First-principles data

rhombohedral Bi$_{2}$Se$_{2}$S (R$\bar{3}$m, rhombohedral) was studied in HSE06, where its calculated VBM–CBM gap equals 0.87 eV.
Within HSEsol, SrZn15SnGe15Sb32 (P-4) is found to have a calculated VBM–CBM gap of 0.00 eV.
orthorhombic Ba$_{3}$ScBi$_{3}$ (Cmce, orthorhombic) was studied in HSE06, where its calculated VBM–CBM gap equals 1.24 eV.
GaCH3Te (C2) was studied in HSE06, where its calculated VBM–CBM gap equals 2.13 eV.
Na2SiO3 (P63mc) was studied in HSE06, where its calculated VBM–CBM gap equals 4.95 eV.
Within r2SCAN+rVV10, rhombohedral InSn$_{2}$Sb (R3m, rhombohedral) is found to have a calculated VBM–CBM gap of 0.00 eV.
Within HSE06, BiAsO4 (P21/m) is found to have a calculated VBM–CBM gap of 5.08 eV.
tetragonal BaCN$_{2}$ (barium cyanamide) (I4/mcm, tetragonal) was studied in HSEsol, where its calculated VBM–CBM gap equals 3.75 eV.
Within r²SCAN, hexagonal CoBe$_{4}$Si (P$\bar{6}$m2, hexagonal) is found to have a calculated VBM–CBM gap of 0.00 eV.
Within r²SCAN, triclinic EuGa$_{3}$Nb$_{12}$O$_{35}$F (P1, triclinic) is found to have a calculated VBM–CBM gap of 0.00 eV.
Within r²SCAN, tetragonal Sc$_{5}$SiS$_{4}$ (I4/m, tetragonal) is found to have a calculated VBM–CBM gap of 0.00 eV.
Within HSE06, hexagonal ZrAuGa (P$\bar{6}$m2, hexagonal) is found to have a calculated VBM–CBM gap of 0.00 eV.
tetragonal MgAl$_{2}$Se$_{4}$ (I$\bar{4}$, tetragonal) was studied in HSE06, where its calculated VBM–CBM gap equals 3.79 eV.
CaAg2ZrO4 (P2/c) was studied in HSE06, where its calculated VBM–CBM gap equals 3.45 eV.
orthorhombic BaSr$_{2}$Fe$_{2}$N$_{4}$ (Pnnm, orthorhombic) was studied in r²SCAN, where its calculated VBM–CBM gap equals 0.54 eV.
triclinic Na$_{2}$Ni$_{7}$O$_{14}$ (P$\bar{1}$, triclinic) was studied in r2SCAN+U, where its calculated VBM–CBM gap equals 0.88 eV.
Within HSE06, BaSr3Ti2Ge2O12 (Pn-3m) is found to have a calculated VBM–CBM gap of 4.41 eV.
monoclinic NiV$_{2}$O$_{6}$ (nickel metavanadate) (C2/m, monoclinic) was studied in r2SCAN+U, where its calculated VBM–CBM gap equals 2.59 eV.
Within r2SCAN+rVV10, Ti2CBi (C2/m) is found to have a calculated VBM–CBM gap of 0.00 eV.
orthorhombic ordered K$_{0.5}$Li$_{0.5}$BaOF$_{2}$ (Cmc2$_{1}$, orthorhombic) was studied in r2SCAN+rVV10, where its calculated VBM–CBM gap equals 3.12 eV.
Within r²SCAN, RuPt2 (P-3m1) is found to have a calculated VBM–CBM gap of 0.00 eV.
rhombohedral CdSc$_{2}$SeS$_{3}$ (R$\bar{3}$m, rhombohedral) was studied in HSE06, where its calculated VBM–CBM gap equals 1.73 eV.
Within r2SCAN+rVV10, tetragonal Ba$_{9}$Hg$_{2}$Te$_{9}$ (P4/mmm, tetragonal) is found to have a calculated VBM–CBM gap of 0.16 eV.
tetragonal KGaSe$_{2}$ (I$\bar{4}$m2, tetragonal) was studied in HSE06, where its calculated VBM–CBM gap equals 1.97 eV.